Simulation summary

formula; system; method; remark; result
Na2Si2O5 in non-crystalline form; reaction Si-O + H2O → Si-OH + H-O of one molecule with one Si-O bond, at one 1.57 Å bond picked for a low transition state, with the attacked Si bonded to 4 O, and the leaving O to 1 Si and 3 Na at angles of 92°, 100° and 147° to the bond; r2SCAN+rVV10; "barely checked against measurements; a learned potential made the glass; other bonds change too; probably about 0.2 eV too low, to judge by coupled cluster on molecules; the search is unsure in glasses with a metal; the attacked bond doesn't fully break"; transition-state energy (relative to the free gas and the empty glass) -0.06 eV
clean (110) surface of tungsten; "reaction Ru(tmm)(CO)3 → C7H5O3Ru* + H* (by C-H scission; Ru(tmm)(CO)3 = tricarbonyl(trimethylenemethane)ruthenium) at a full inhibitor layer of butanal (bound by butanal → C4H7O* + ½ H2; 4.0 per nm²), less one molecule per cell,, 1.48 nm² cell"; rev-vdW-DF2//r2SCAN+rVV10; "not checked against measurements; the inhibitors move aside, over an unknown barrier; the top may be a constrained point on the way into the layer"; "transition-state energy (relative to the separated reactants) 0.61 eV; shift of the transition-state energy by the inhibitor (inhibited less uninhibited surface, each at its best site) 5.61 eV"
amorphous SiO2 with 4.1 OH per nm²; reaction OH* + Si(nBu)(OH)3 → C4H11O3Si* + H2O (Si(nBu)(OH)3 = butyltrihydroxysilane), 1.45 nm² cell; r2SCAN+rVV10; "this method missed its lab check on barriers; one patch of a glass that a learned potential made; the reference surface relaxed to a lower form; the slab has a lower form"; transition-state energy (relative to the separated reactants) -0.06 eV
bare Ru(0001); "reaction Ru(tmm)(CO)3 → Ru(tmm)(CO)3* (between the inhibitors; Ru(tmm)(CO)3 = tricarbonyl(trimethylenemethane)ruthenium) at a full inhibitor layer of acetylacetone (enol) (bound by Hacac → C5H7O2* + ½ H2; 2.5 per nm²), less one molecule per cell,, 1.57 nm² cell"; rev-vdW-DF2//r2SCAN+rVV10; "not checked against measurements; the top may be a constrained point on the way into the layer"; "transition-state energy (relative to the separated reactants) -0.32 eV; activation barrier (from the adsorbed state) 0.32 eV"
clean (100) surface of TiN; "reaction [C5H4N]* + Ru(chd)(CO)3 → [C5H4N]Ru(chd)(CO)2* + CO (Ru(chd)(CO)3 = tricarbonyl(1,3-cyclohexadiene)ruthenium) at a full inhibitor layer of pyridine (bound by pyridine → C5H4N* + ½ H2; 4.5 per nm²), less one molecule per cell,, 1.78 nm² cell"; rev-vdW-DF2//r2SCAN+rVV10; "not checked against measurements; a spectator ligand has slipped on or left its metal; from a constrained structure, not a true saddle; other bonds change too"; "transition-state energy (relative to the separated reactants) 2.45 eV; activation barrier (from the adsorbed state) 2.78 eV"
clean (110) surface of molybdenum; "reaction [C4H9S]* + HfCl4 → Cl* + [C4H9S]HfCl3* at a full inhibitor layer of butanethiol (bound by BuSH → C4H9S* + ½ H2; 5.9 per nm²), less one molecule per cell,, 1.54 nm² cell"; r2SCAN+rVV10; "not checked against measurements; the top may be a constrained point on the way into the layer"; transition-state energy (relative to the separated reactants) 1.31 eV
non-crystalline Si3N4 with 4.3 surface NH2 and 4.3 surface NH per square nanometer; "reaction RuO4 → RuO4* (in which the surface's Si-N bond parts) at a full inhibitor layer of methanesulfonic acid (bound by MeSO3H + NH2* → CH3SO3* + NH3; 3.4 per nm²), 1.16 nm² cell"; optB88-vdW//r2SCAN+rVV10; "not checked against measurements; a structure isn't fully relaxed; from a constrained structure, not a true saddle; its edge-sharing tetrahedra may be unusually reactive; its electronic state is in doubt; one patch of a glass that a learned potential made; other bonds change too; the slab has a lower form"; "transition-state energy (relative to the separated reactants) 5.08 eV; activation barrier (from the adsorbed state) 5.70 eV; shift of the transition-state energy by the inhibitor (inhibited less uninhibited surface, each at its best site) 4.90 eV"
a-Al2O3 with a surface OH coverage of 7.2 per nm²; "reaction Mo(cht)(CO)3 → Mo(cht)(CO)2* + CO (Mo(cht)(CO)3 = tricarbonyl(cycloheptatriene)molybdenum) at a full inhibitor layer of (dimethylamino)trimethylsilane (bound by SiMe3(NMe2) + H* → SiC3H9* + C2H7N; 2.7 per nm²), 1.11 nm² cell"; rev-vdW-DF2//r2SCAN+rVV10; "not checked against measurements; a spectator ligand has slipped on or left its metal; one patch of a glass that a learned potential made; the slab has a lower form"; "transition-state energy (relative to the separated reactants) 1.82 eV; activation barrier (from the adsorbed state) 2.53 eV; shift of the transition-state energy by the inhibitor (inhibited less uninhibited surface, each at its best site) 1.39 eV; reaction energy (from the separated reactants to the adsorbed products) 1.44 eV; reaction energy (from the separated reactants to the separated products) 1.45 eV"
amorphous HfO2 with 6.7 OH per nm²; "reaction Ru(tmm)(CO)3 → Ru(tmm)(CO)2* + CO (Ru(tmm)(CO)3 = tricarbonyl(trimethylenemethane)ruthenium) at a full inhibitor layer of bis(dimethylamino)dimethylsilane (bound by SiMe2(NMe2)2 + H* → SiC4H12N* + C2H7N; 1.7 per nm²), 1.19 nm² cell"; r2SCAN+rVV10; "not checked against measurements; one patch of a glass that a learned potential made"; "transition-state energy (relative to the separated reactants) 1.48 eV; activation barrier (from the adsorbed state) 2.02 eV; shift of the transition-state energy by the inhibitor (inhibited less uninhibited surface, each at its best site) 0.77 eV; reaction energy (from the separated reactants to the adsorbed products) 1.36 eV; reaction energy (from the separated reactants to the separated products) 1.53 eV"
hydroxylated m-ZrO2(-111) with 4.5 × 10¹⁴ bridging OH/cm²; "reaction O-H* + Zr(NMe2)4 → O-Zr(NMe2)3* + HNMe2 (Zr(NMe2)4 = tetrakis(dimethylamido)zirconium) at a full inhibitor layer of acetic acid (bound by AcOH + OH* → C2H3O2* + H2O; 4.5 per nm²), less one molecule per cell,, 1.33 nm² cell"; HSE06-D3(BJ)//r2SCAN+rVV10; "not checked against measurements; an unconfirmed saddle"; "transition-state energy (relative to the separated reactants) -1.10 eV; activation barrier (from the adsorbed state) 0.03 eV; shift of the transition-state energy by the inhibitor (inhibited less uninhibited surface, each at its best site) 1.70 eV"